Calculated properties

DFT-r2SCAN run on 4H-SiC (P63mc), B on C's site next to a vacancy of C, in the lowest form on its migration path (remark: a rival form or path lies close; not checked against measurements) finished: charge-state -1 relaxation volume, Fermi level pinned to the valence band edge = 2.9 Å³, relaxation volume ΔV_rel of the -1 charge state, Fermi energy at the conduction band edge = 2.6 Å³
DFT-HSE06 run on Si, substitutional aluminum next to substitutional nitrogen, lowest-energy structure taken separately for each charge finished: charge-state -1 relaxation volume, Fermi level pinned to the valence band edge = -14.4 Å³, relaxation volume ΔV_rel of the -1 charge state, Fermi energy at the conduction band edge = -11.5 Å³, minimum dE_f/dε over defect orientations for biaxial tensile strain in the (001) plane, q = -1, EF at the VBM = 93 meV/%, upper bound over defect orientations of the formation energy change per unit tensile biaxial strain in the (001) plane, charge -1, Fermi level at VBM = 146 meV/%, minimum ∂E_form/∂ε over orientations, uniaxial tension along [110] with lateral relaxation, charge state -1, Fermi level at Ev = -12 meV/%, maximum strain derivative of the defect formation energy over orientations, uniaxial tension along [110], charge state -1, Fermi level at the VBM = 116 meV/%
DFT-HSE06 run on HfO2 (Pca21), interstitial Cu, in the lowest form on its migration path (remark: not checked against measurements) finished: charge-state +2 relaxation volume, Fermi level pinned to the valence band edge = 11.8 Å³, relaxation volume ΔV_rel of the +2 charge state, Fermi energy at the conduction band edge = 14.6 Å³